First-principles data

DFT-PBEsol gives the alternating A- and B-type close-packed steps on the (0001) surface of titanium in P6_3/mmc, hexagonal (unreconstructed, one layer high, from the vicinal (01-16) surface with terraces 7.5 Å wide, mean of two alternating steps, mean over the Ti atoms with 7 neighbours within 3.41 Å) a displacement Δz from the ideal bulk site along the outward normal of the vicinal surface of -0.20 Å, a mean signed deviation of bond lengths from their bulk values of -2.8 % and an occupied d-band center relative to the Fermi level of -0.99 eV.
DFT-PBEsol gives the alternating A- and B-type close-packed steps on the (0001) surface of cobalt metal in P6_3/mmc, hexagonal (unreconstructed, one layer high, from the vicinal (01-18) surface with terraces 8.5 Å wide, mean of two alternating steps, mean over the Co atoms with 7 neighbours within 2.92 Å) a displacement Δz from the ideal bulk site along the outward normal of the vicinal surface of -0.11 Å, a mean signed deviation of bond lengths from their bulk values of -1.9 %, an occupied d-band center relative to the Fermi level of -1.99 eV and a local magnetic moment of 1.80 μB.
DFT-PBEsol predicts that the step running along the [1-10] direction on the (110) facet of ruthenium monoaluminide in Pm-3m, cubic (unreconstructed, one layer high, from the vicinal (4 4 -1) surface with terraces 11.9 Å wide, lowest-energy edge termination in PBEsol at midway chemical potentials, whose least coordinated atom is Al with 7 neighbours, with 0.5 more Al atoms per period than the crystal and its terraces would have, for the Al atom with 7 neighbours within 3.09 Å) has a displacement Δz from the ideal bulk site along the outward normal of the vicinal surface of -0.16 Å and a mean signed deviation of bond lengths from their bulk values of -2.6 %.
DFT-PBEsol gives the step running along the [1-10] direction on the (110) facet of moly disilicide (C11b structure, unreconstructed, one layer high, from the vicinal (2 2 -1) surface with terraces 15.6 Å wide, lowest-energy edge termination in PBEsol at midway chemical potentials, whose least coordinated atom is Si with 5 neighbours, with 1 more Si atom per period than the crystal and its terraces would have, for the Si atom with 5 neighbours within 3.13 Å) a displacement Δz from the ideal bulk site along the outward normal of the vicinal surface of -0.20 Å and a mean signed deviation of bond lengths from their bulk values of -2.0 %.